Calculated properties

According to r2SCAN+rVV10//rev-vdW-DF2, the elementary step CH₂CH* + O* → C₂H₂* + OH* on W(110) (remark: the same calculation in rev-vdW-DF2 missed its lab check; a lower path, on which other bonds change too, may exist) has an activation barrier with respect to the separately adsorbed reactants of 1.48 eV. According to transition-state theory on optB88-vdW//r2SCAN+rVV10, the reaction [C5H4N]* + MoCl5 → Cl* + [C5H4N]MoCl4* at a full inhibitor layer of pyridine (bound by pyridine → C5H4N* + ½ H2; 4.5 per nm²) on clean TiN(100) surface (1.78 nm² cell, gas at 10 Pa) (remark: not checked against measurements; a structure isn't fully relaxed; each molecule is taken to wait as the bound ion; from a constrained structure, not a true saddle; its electronic state is in doubt; the adsorbed precursor is ionized, so this holds only at about one per cell; the final products' energy is unknown; with estimated vibrations) has a lg(r_net / s⁻¹) per site, competing pathways excluded, T = 250 °C of -26.8, a lg(r_net / s⁻¹) per site, competing pathways excluded, T = 400 °C of -18.3 and a lg(r_net / s⁻¹) per site, competing pathways excluded, T = 550 °C of -13.2. According to transition-state theory on HSE06-D3(BJ)//r2SCAN+rVV10 (no better than guessing on published processes), the initial uptake of HfCl4 after the inhibitor trimethoxy(propyl)silane (100 Pa; a full layer wherever it stays) on a-Si₃N₄ (4.3 NH₂/nm², 4.3 NH/nm²) vs. a-SiO₂ (4.1 OH/nm²) (precursor at 10 Pa) (remark: r2SCAN+rVV10 missed its lab check on sticking probabilities; first steps on ideal surfaces, not a film's selectivity; one patch of a glass that a learned potential made; the slab has a lower form; this approach missed its lab check on selectivity; uptake on Si3N4 may be too high) has a log10 of the Si₃N₄/SiO₂ uptake rate ratio at 150 °C of 0.0, a log10 of the Si₃N₄/SiO₂ uptake rate ratio at 250 °C of 0.0 and a log10 of the Si₃N₄/SiO₂ uptake rate ratio at 350 °C of 0.0. According to HSE06 on r2SCAN geometries, an In atom (bonded to 6 O; 3.00 Å from the defect) at interstitial H (charge -1; as H on metal; nearest metals Zn at 1.6 Å, In at 2.1 Å, Zn at 2.8 Å, In at 3.0 Å and Ga at 3.3 Å) in amorphous InGaZnO₄ (remark: such values missed their lab check, which had only other elements; a learned potential made the glass; usually not the lowest form at this charge) has a C_Q(¹¹⁵In) of -222 MHz. According to unimolecular rate theory on ωB97M(2)//PBE0-D3(BJ), gaseous SiI3OCH(CH3)2 (10 Pa in 100 Pa of N2) (remark: the same calculation in ωB97M-V missed its lab check on main-group rates) has a log10 of the total unimolecular decomposition rate constant in s⁻¹ at 100 °C, one-step channels of -16.9, a log10 of the total unimolecular decomposition rate constant in s⁻¹ at 200 °C, one-step channels of -10.3, a log10 of the total unimolecular decomposition rate constant in s⁻¹ at 300 °C, one-step channels of -6.0, a log10 of the total unimolecular decomposition rate constant in s⁻¹ at 400 °C, one-step channels of -3.0 and a thermal decomposition temperature, defined by k = 0.01 s⁻¹ for total one-step unimolecular decomposition of 440 °C. According to ωB97M-V//ωB97X-D3(BJ), the gas-phase dissociation IrMe(CO)⁺ → IrMe⁺ + CO (remark: not checked against measurements; unsure, as CCSD(T) disagrees; includes a large, rough spin-orbit shift) has a 0 K dissociation energy of 2.39 eV. According to r2SCAN+rVV10 on rev-vdW-DF2 geometries, an ordered monolayer of the alkyne C12H5F17 (R-C≡CH → RCC* + ½ H2, R = 1H,1H,2H,2H-perfluorodecyl) on bare Cu(111) (3.04 molecules per nm², 1 per cell) (remark: not checked against measurements) has a monolayer formation energy per molecule from the uncoated substrate and the vapor (negative values favorable) of -1.84 eV and a work function of the unfunctionalized surface of 4.94 eV. According to LDA, Ca- and O-deficient CaTiO₃ perovskite (1 V_Ca and 1 V_O in 8 formula units) (lowest arrangement found, stress-free, space group Pm, pseudocubic axes a ≤ b ≤ c) (remark: not checked against measurements; functionals give different space groups; the cell is polar, so this may be a frozen ferroelectric's response; includes local shifts around the defects) has an ionic dipole moment per unit volume from formal charges of 16.3 μC/cm2.